Calculated properties

## Al2WO6 (space group P321, trigonal)
r2SCAN+U results
shear modulus: 127 GPa
Young's modulus: 320 GPa

## sulfur trioxide trimer (space group R3m, rhombohedral)
r²SCAN results
shear modulus: 2 GPa
Young's modulus: 5 GPa

## Na3TaO4 (space group P4122)
r²SCAN results
shear modulus: 52.9 GPa
Young's modulus: 130 GPa

## Mg6ScZr5N12 (space group P2/m, monoclinic)
r²SCAN results
shear modulus: 124 GPa
Young's modulus: 304 GPa

## Ca3HfSi2O9 (space group P2_1/c, monoclinic)
r²SCAN results
shear modulus: 60 GPa
Young's modulus: 152 GPa

## Ti7V2B6C5 (space group Cmmm, orthorhombic)
r²SCAN results
shear modulus: 210 GPa
Young's modulus: 496 GPa

## KBa2VO5 (space group I4/mcm, tetragonal)
r²SCAN results
shear modulus: 31 GPa
Young's modulus: 80 GPa

## Ta2Re3Si (space group P6_3/mmc, hexagonal)
r²SCAN results
shear modulus: 85 GPa
Young's modulus: 234 GPa

## LaPrNi8Ru2 (space group Pmmm)
r²SCAN results
shear modulus: 59 GPa
Young's modulus: 156 GPa

## YbPtZnGa (space group Pnma, orthorhombic)
r²SCAN results
shear modulus: 31 GPa
Young's modulus: 83 GPa

## Sc5SiS4 (space group I4/m, tetragonal)
r²SCAN results
shear modulus: 64 GPa
Young's modulus: 157 GPa

## NaCuSe (space group P6_3/mmc, hexagonal)
r²SCAN results
shear modulus: 24 GPa
Young's modulus: 61 GPa

## Rb2PaTaO6 (space group P6_3/mmc, hexagonal)
r²SCAN results
shear modulus: 36 GPa
Young's modulus: 100 GPa

## CrW2N3 (space group Cmcm)
r²SCAN results
shear modulus: 135 GPa
Young's modulus: 353 GPa

## MnPd15S16 (space group I-4, tetragonal)
r²SCAN results
shear modulus: 33 GPa
Young's modulus: 90 GPa

## NaCuHgHfO4 (space group P2/c, monoclinic)
r²SCAN results
shear modulus: 28 GPa
Young's modulus: 74 GPa